Computed values

We ran HSE06 on W2IrPt (Cmmm) (remark: doubtful: it includes the strain energy of another functional's geometry) and found that its energy relative to the Pmm2 structure is 50.25 meV/atom.